Computed values

Compound; Case; Functional; Remark; Result
gas-phase reaction GeH3(SH) → GeH3 + SH; -; ωB97M(2)//PBE0-D3(BJ); not checked against measurements; ΔH_diss(298 K) of the bond 327.5 kJ mol⁻¹
Mo-substitutional Nb in freestanding ML MoSi₂N₄; -; rev-vdW-DF2; -; most stable charge state for E_F at midgap -1 e
splitting of surface-bound AlH(N(CH₃)₃) into surface-bound AlH and N(CH₃)₃ fragments on the (110) face of tungsten; -; harmonic transition-state theory on r2SCAN+rVV10//rev-vdW-DF2; the same calculation in rev-vdW-DF2 missed its lab check on barriers; "log10(k_f/s⁻¹) at 200 °C 0.1; log10(k_f/s⁻¹) at 300 °C 2.4; log10(k_f/s⁻¹) at 400 °C 4.0; log10 of the site-normalized backward rate constant in s⁻¹ at unit coverages, 300 °C 7.1"
neutral P atom interacting with a neutral Ar atom in vacuum; lowest state found, E(AB) − E(A) − E(B); scalar-relativistic Hartree-Fock; not checked against measurements; "interaction energy at a separation of 1.6 Å 8.928 eV; interaction energy at a separation of 1.8 Å 5.342 eV; interaction energy at a separation of 2 Å 3.761 eV; interaction energy at a separation of 2.2 Å 2.777 eV; interaction energy at a separation of 2.4 Å 1.652 eV; interaction energy at a separation of 2.6 Å 0.965 eV"